Computed values

HSE06 on r2SCAN geometries predicts that an In atom (bonded to 6 O; 3.01 Å from the defect) at interstitial H (charge +1; as a hydroxyl; nearest metals Ga at 2.4 Å, In at 2.8 Å, Ga at 2.8 Å, In at 3.0 Å and Ga at 3.1 Å) in amorphous InGaO_x (In/Ga = 1/2) (remark: such values missed their lab check, which had only other elements; a learned potential made the glass) has a C_Q (e²qQ/h) of ¹¹⁵In of -359 MHz.

DFT (PBEsol) predicts that a-Ni₃Al (melt-quenched, begun with parallel moments) (remark: a learned potential made the glass) has an average absolute atomic magnetic moment of 0.00 μ_B and a largest local magnetic moment magnitude of 0.01 μ_B.

DD-PBE0 on HSE06 geometries gives substitutional Se in diamond (carbon) (charge +1, spin 1/2, about Cs symmetry, nucleus: Se with 4 C at 1.79 to 1.84 Å, part of the defect and with the most spin) (remark: the isotropic part lacks core polarization) a selenium-77 isotropic hfcc of 1557 MHz and an axial part b of the ⁷⁷Se hyperfine interaction (A∥ = a_iso + 2b) of 144 MHz.

r2SCAN meta-GGA gives an additional O atom in a-Ru₄₆W₂₈N₂₆ (in one cell, at the highest saddle of the easiest endless path, with nearby atoms W 1.95, Ru 1.98, Ru 2.00 Å away) (remark: a learned potential made the glass; no mode is imaginary here, as the unstable one also moves the host) a ν_min of the three O modes (host fixed) of 235 1/cm, an O local vibrational mode (LVM) frequency (middle of three, fixed host) of 562 1/cm and an ω_max of the three O vibrational modes in the frozen-host approximation of 674 1/cm.

HSE06 hybrid DFT predicts that an Al atom (bonded to 4 O at 1.80 to 2.18 Å and 1 S at 2.33 Å; bonded to the added S; 1.5 Å into the amorphous Al2O3 from the interface) at an O vacancy with added S (charge 0; 0.4 Å into the amorphous Al2O3 from the interface) in a stack of amorphous Al2O3 on amorphous In3GaZn2O8 (remark: one small model of the interface; includes a wider rearrangement of the stack) has a ground-state intrinsic atomic orbital charge q_IAO of Al of 1.22 e.

r2SCAN ΔSCF on r2SCAN+rVV10 geometries predicts that an O atom (bonded to H and C, and to Ga of the surface; donating an H bond to O) of intact adsorbed MeOH on bare (010)-oriented β-Ga₂O₃ surface (coverage 0.73 per nm²) (remark: not checked against measurements; the surface is metastable, as it has a lower form) has an O 1s XPS chemical shift referenced to gaseous methanol (O bonded to H and C) of -0.10 eV, an initial-state part of the O 1s shift (relative to O bonded to H and C in gaseous MeOH) of 2.17 eV and a final-state (screening) part of the O 1s shift (relative to O bonded to H and C in gaseous MeOH) of -2.27 eV.

RPBE-D3//r2SCAN+rVV10 predicts that AlEt3 adsorbed on α-cristobalite SiO2(101) with 4.9 F per nm² (coverage 0.61 per nm², intact) (remark: not checked against measurements; counts from the monomer, though the vapour can be largely dimers) has an electronic adsorption energy ΔE_ads, exothermic negative of -0.54 eV.

r2SCAN on HSE06 geometries gives a Sn dopant on a Hf site neighboring an Y dopant on a Hf site in baddeleyite-type hafnium(IV) oxide (charge +1, spin 1, about C1 symmetry) a total net spin on hafnium atoms of -0.07 electrons, a total net spin on oxygen atoms of 2.07 electrons, a total net spin on tin atoms of -0.01 electrons and a total net spin on yttrium atoms of 0.00 electrons.

rev-vdW-DF2//r2SCAN+rVV10 predicts that the reaction Si-H* + Ta(NMe2)5 → Si-Ta(NMe2)4* + HNMe2 (ligand exchange on a hydrogen-ended surface) on H-terminated Si(111) (one H per surface Si atom) (1.15 nm² cell) (remark: not checked against measurements) has a pre-reaction adsorption energy (negative = energetically favorable) of -0.64 eV, an overall reaction energy ΔE (isolated reactants → isolated products) of 0.48 eV, a reaction energy at the best site found, after byproduct desorption and relative to the separated reactants of 0.40 eV, a reaction energy from isolated reactants to adsorbed products (before desorption) of 0.02 eV and an E_des of the gas-phase product of 0.46 eV.

RPBE predicts that B trapped at a vacancy in Fe (space group Im-3m) (ferromagnetic, B next to 14 Fe) (remark: rough, from a coarse k-mesh) has an Ω_rel of -3.5 Å^3.

DFT-LDA gives TiO₂:B,Ta (rutile, 1 B_Ti + 1 Ta_Ti in 16 f.u.) (lowest arrangement found, stress-free, space group P1, the ideal rutile cell's axes a ≤ b) (remark: not checked against measurements; the rutile cell can't hold a distortion that may lower it) a lattice constant a of 4.554 angstrom, a b-axis lattice constant of 4.593 angstrom, a c-axis length of 2.915 angstrom, a volume per formula unit of 30.49 Å^3 and a maximum lattice angle deviation from 90° of 0.2 degrees.

HSE06 on r2SCAN geometries predicts that an O atom (bonded to 4 Zn; 3.12 Å from the defect) at an O vacancy holding one H (charge -1; as H on metal; the missing O was bonded to 4 Zn; nearest metals Zn at 1.7 Å, Zn at 1.8 Å, Zn at 2.3 Å, Zn at 3.2 Å and Zn at 3.4 Å) in amorphous InZnO_x (In/Zn = 1/2) (remark: such values missed their lab check; a learned potential made the glass; it may ionize in a larger cell; metals trap two of the electrons, and in HSE06 such forms are almost never as stable as charge +1; includes a lasting rearrangement of the glass) has a C_Q (e²qQ/h) of ¹⁷O of -2.24 MHz.

ωB97X-D3(BJ) gives the product-side complex of the gas-phase protolysis Hf(N(CH₃)₂)4 + CH₃OH = Hf(N(CH₃)₂)3(CH₃O) + HN(CH₃)₂ (singlet) a d(H–N) for the bond formed by the reaction of 1.02 angstrom and a MBO of the H–N bond that forms in the reaction of 0.95.

LAK on r2SCAN geometries gives an O atom (bonded to 1 In and 3 Zn; 3.64 Å from the defect) at an O vacancy (charge 0; the missing O was bonded to 1 In and 3 Zn; nearest metals Zn at 1.5 Å, Zn at 2.0 Å, Zn at 2.4 Å, In at 2.5 Å and Zn at 3.1 Å) in amorphous InZnO_x (In/Zn = 1/5) (remark: such values missed their lab check; a learned potential made the glass) a C_Q (e²qQ/h) of ¹⁷O of -2.61 MHz.

RPBE//rev-vdW-DF2 gives dissociation of adsorbed Si₂Cl₆ into SiCl₂SiCl₃* and Cl* on Si-terminated CoSi₂(111) bearing 0.7 ⁱPr-DAD per nm² (1.49 nm² cell, iPr-dad: 1,4-diisopropyl-1,4-diazabutadiene) (remark: the reactant is unbound in this method, so this means little) an intrinsic activation energy of the surface step, from the adsorbed reactant of 1.61 eV.

r2SCAN meta-GGA predicts that an O atom (bonded to 1 In and 2 Ga; 2.55 Å from the defect) at an O vacancy with one H 3.6 Å away (charge -1; as H on metal; the missing O was bonded to 3 In; the metals nearest to the vacant site are Ga at 1.7 Å, In at 1.7 Å, In at 2.3 Å, In at 3.1 Å and In at 3.1 Å) in amorphous phase of In-Ga-Zn-O with 3:1:1 cation stoichiometry (remark: such values missed their lab check; a learned potential made the glass; it may ionize in a larger cell; metals trap two of the electrons, and in HSE06 such forms are almost never as stable as charge +1) has a C_Q (e²qQ/h) of ¹⁷O of 4.93 MHz and an EFG asymmetry parameter η of 0.79.

r2SCAN meta-GGA gives a Zn atom (bonded to 5 O; 3.39 Å from the defect) at an O vacancy (charge +2; the missing O was bonded to 1 In and 2 Zn; nearest metals Zn at 2.0 Å, In at 2.2 Å, Zn at 2.4 Å, Ga at 2.7 Å and Ga at 2.7 Å) in amorphous InGaZnO₄ (remark: not checked against measurements; a learned potential made the glass; without the cell's charged background, about 0.2 eV higher per unit of positive charge; with the core hole its sign may differ) a Zn 1s binding energy shift in the initial-state approximation, relative to the Zn mean in the pristine film of -0.13 eV and a Zn 1s BE shift (initial state only, same atom, defective minus pristine) of -0.16 eV.

r2SCAN molecular dynamics gives one impact of a neutral 35 eV Ar atom on reconstructed bare β-Si₃N₄(0001) (incident along the normal, aimed at a point 0.1 Å from the middle of the widest gap between the top atoms, on a line that passes 0.24 Å from N 1.7 Å below the top and 1.54 Å from Si 1.9 Å below the top, slab at 0 K) (remark: one trajectory, not a mean) a final kinetic energy E_k of the atoms left behind after a 305 fs simulation of 4.71 eV, an increase in potential energy at the end of the 305 fs run of 4.87 eV and a heat carried away to the surrounding material via damping during the entire 305 fs simulation of 21.17 eV.

r2SCAN meta-GGA predicts that interstitial hydrogen near the interface between HfO₂ and Si(001) (0.5 Å into the Si from interface 2, the lower (001) face of Si against HfO2, bonded to 1 O at charge +1, bonded to 2 Hf at charge -1) (remark: one site in one model; shallow levels aren't counted; its depth differs with its charge) has a stable charge state at the Si VBM of 1 e and a stable charge state with the Fermi level at the conduction band minimum of Si of -1 e.

TASK gives a silicon vacancy near the interface of SiO₂ with the two polar faces of 4H-SiC in model 3 (0.6 Å into the 4H-SiC from interface 1, the Si face, (0001), of 4H-SiC against SiO2, at a site bonded to 3 C + 1 O) (remark: one site in one model; the defect moves or rebonds away from this site; includes a wider rearrangement of the stack; the same calculation in HSE06 missed its lab check) a 0/-2 trap level above the valence band edge of 4H-SiC of 1.60 eV.

HSE06 hybrid DFT gives Na on Mg's site in MgO (space group Fm-3m) (charge 0, spin 1/2, about Cs symmetry) (remark: HSE06, which gave the structure, may spread the hole too far; its structure isn't quite that of the measured centre) a total net spin on magnesium atoms of -0.04 electrons, a total net spin on sodium atoms of 0.00 electrons and a total net spin on oxygen atoms of 1.04 electrons.

LAK on r2SCAN geometries gives an In atom (bonded to 5 O; to 4 O without the defect; 3.63 Å from the defect) at an O vacancy (charge +2; the missing O was bonded to 2 In and 1 Zn; nearest metals In at 2.2 Å, In at 2.3 Å, Zn at 2.5 Å, Zn at 2.9 Å and Ga at 3.5 Å) in amorphous phase of In-Ga-Zn-O with 2:1:2 cation stoichiometry (remark: such values missed their lab check, which had only other elements; a learned potential made the glass) a C_Q (e²qQ/h) of ¹¹⁵In of 236 MHz.

r2SCAN meta-GGA gives Cl on an interfacial Si site (coincidence interface, Si-terminated NiSi₂(111) / Ta-terminated WC-type TaN(0001)) (substituting for Si 0.5 Å from the interface plane, one solute atom per 0.88 nm², matched at 7:12 surface cells, rotated by 10.9°, TaN strained by -1% and -1%) (remark: not checked against measurements; an idealized interface, with no sites tried inside the TaN) an E_seg vs. substitutional solute in bulk NiSi₂ (E_seg < 0: segregation favored) of -1.08 eV.

r2SCAN+rVV10 predicts that the etch step NF3(g) → F (on 1 Ge) + NF2 (on 1 O) (NF3 breaking its N-F bond) on clean rutile GeO₂(110) surface (1.07 nm² cell) (remark: sensitive to the slab's thickness; charges from the smooth valence density) has a total Bader charge of the gas-derived atoms at the transition state of -0.09 e and a net charge of the gas-derived atoms from Bader analysis of the adsorbed product state of -0.54 e.